Simulation summary

1. rock-salt ZnO (Fm-3m), neutral Zn vacancy, 54-atom cell: r²SCAN maximum atom-resolved spin moment 0.092 μB
2. ordered Zr₀.₅Ti₀.₅O₂(100) (I4̄m2, no. 119), 7.8-Å-thick slab: HSE06 CBM depth below vacuum 3.17 eV
3. ordered W₀.₅Mo₀.₅Te₂ (Pmma, no. 51), 2D form, thickness of 2 layers: HSE06@PBE VBM depth below vacuum 4.81 eV
4. ordered Si₀.₅Ge₀.₂₅Sn₀.₂₅(112̄0) (R3m, no. 160), 8.3 Å thick hydrogen-passivated film: PBE+D3 CBM depth below vacuum 3.28 eV
5. C₃HfTa₂(101̄0) (P3̄m1, no. 164), 5.5-Å-thick slab: GGA-PBEsol average nearest-neighbor distance 2.035 Å, vertical distance between the film's topmost and bottommost nuclei 4.312 Å, smallest interatomic separation 1.980 Å
6. PtSe₈SnZr₂, 2D form: GGA-PBE computed band-gap energy 0.36 eV
7. In4TeSe2S, sheet: GGA-PBEsol (remark: doubtful) VBM depth below vacuum 5.91 eV
8. L12 Fe3Ni (Pm-3m): EAM (force field) (remark: doubtful: the cell and its end members may not have kept one structure) enthalpy of mixing ΔH_mix with respect to pure Fm3̄m iron and Fm3̄m nickel -67.81 meV atom⁻¹
9. silver(111), 9.4-Å-thick slab: PBE+D3 DOS within ~0.2 eV of E_F 0.300 states/eV per atom
10. WSiC2 (P63mc), (11-20) surface, 7.8 Å film: r²SCAN DOS within ~0.2 eV of E_F 0.257 states/eV per atom
11. fluorite-type barium chloride(110), 10.3-Å-thick slab: r²SCAN VBM depth below vacuum 6.56 eV
12. rutile germanium dioxide(001) (P4₂/mnm, no. 136), 7.2-Å-thick slab: LDA CBM depth below vacuum 6.59 eV